Simulation summary

* Sc<sub>2</sub>Cd<sub>3</sub>SnO<sub>8</sub> (Cm), uniaxially strained by +3% along [001]: WC computed smallest valence-to-conduction band gap at the same k-point 1.176 eV
* Ca<sub>3</sub>H<sub>2</sub>I<sub>4</sub> (I4/mmm), P = 1.5 GPa: PBE0@PBE computed smallest valence-to-conduction band gap at the same k-point 4.754 eV